Calculated properties

Q: What does rVV10 give for a 2D form of TaW$_2$S$_3$Se$_3$ (Cm) (3-layer-thick film) (remark: doubtful)?
A: The E$_{vac}$ − E$_F$ is 5.29 eV.

Q: What does r²SCAN give for a (110)-cut slab of CaMgYZn (around 10 Å in thickness) (remark: doubtful)?
A: The electronic density of states near the Fermi level (within about 0.2 eV) is 0.735 states/eV per atom.

Task: estimate the HSE06 result for the (010) surface of MgCdS2 (Pmmn) (7.9 Å film).
Answer: mean nearest-neighbor separation 2.599 angstrom, z$_{max}$ − z$_{min}$ of the slab's atomic positions 5.424 angstrom and minimum nearest-neighbour distance 2.495 angstrom

Task: estimate the HSEsol result for the V$_3$B$_3$C (001) surface (Cmcm) (5.9 Å thick layer).
Answer: computed electronic band gap 0.00 eV